Simulation summary

Task: estimate the HSE06 (partly with r2SCAN force constants) + T-matrix and Boltzmann transport result for a Cr substitutional on Si in 4H-silicon carbide (P6₃mc, #186) (4H phase, Si h-site, charge q = 0, 2 unpaired spins, defect density 1e20 cm⁻³, isotropic average) (remark: the same calculation in r2SCAN missed its lab check; leaves out scattering by the defect's spin or reorientation; from a small supercell, whose images affect the defect strongly).
Answer: lattice thermal conductivity at 300 K with defect scattering from the mass difference only 324 W/m-K and lattice thermal conductivity at 300 K with defect scattering from force-constant changes only 359 W/m-K